Calculated properties

crystal  space group  functional  result
La₂B₃Br  No. 187  DFT (r2SCAN)  number of 4p electrons per bromine atom in filled states 5.3; EF-referenced center of mass of the occupied Br 4p partial DOS -6.30 eV
Ca₂HfPt₇As₃  No. 119  DFT (r2SCAN)  number of 5d electrons per hafnium atom in filled states 2.9; EF-referenced center of mass of the occupied Hf 5d partial DOS -4.19 eV; number of 5d electrons per platinum atom in filled states 9.0; EF-referenced center of mass of the occupied Pt 5d partial DOS -3.89 eV; number of 4s electrons per arsenic atom in filled states 1.7; EF-referenced center of mass of the occupied As 4s partial DOS -12.28 eV
K3InF6  P21/c  DFT (r2SCAN)  number of 2p electrons per fluorine atom in filled states 5.7; occupied F 2p band center relative to the valence band maximum -0.67 eV
Ba₂Mn₂S₅  No. 123  DFT (r2SCAN)  number of 5p electrons per barium atom in filled states 6.0; EF-referenced center of mass of the occupied Ba 5p partial DOS -12.49 eV; number of 3d electrons per manganese atom in filled states 5.3; EF-referenced center of mass of the occupied Mn 3d partial DOS -3.35 eV; number of 3p electrons per sulfur atom in filled states 5.1; EF-referenced center of mass of the occupied S 3p partial DOS -2.51 eV
Mg₃Ag₂Bi  No. 123  DFT (r2SCAN)  number of 4d electrons per silver atom in filled states 9.9; EF-referenced center of mass of the occupied Ag 4d partial DOS -5.47 eV; number of 6s electrons per bismuth atom in filled states 1.9; EF-referenced center of mass of the occupied Bi 6s partial DOS -11.20 eV; number of 6p electrons per bismuth atom in filled states 3.9; EF-referenced center of mass of the occupied Bi 6p partial DOS -3.14 eV
Y₂Pd₄CuSb₃  No. 115  DFT (r2SCAN)  number of 5s electrons per antimony atom in filled states 1.5; EF-referenced center of mass of the occupied Sb 5s partial DOS -10.35 eV; number of 5p electrons per antimony atom in filled states 3.6; EF-referenced center of mass of the occupied Sb 5p partial DOS -3.77 eV
SrCoOsO₆  No. 149  r2SCAN+U  number of 3d electrons per cobalt atom in filled states 7.1; occupied Co 3d band center relative to the valence band maximum -2.88 eV; number of 5d electrons per osmium atom in filled states 4.8; occupied Os 5d band center relative to the valence band maximum -5.99 eV; number of 2p electrons per oxygen atom in filled states 4.9; occupied O 2p band center relative to the valence band maximum -3.87 eV
Cu₆FeGeSe₈  No. 216  DFT (r2SCAN)  number of 4p electrons per germanium atom in filled states 2.2; number of 4p electrons per selenium atom in filled states 4.7; EF-referenced center of mass of the occupied Se 4p partial DOS -3.40 eV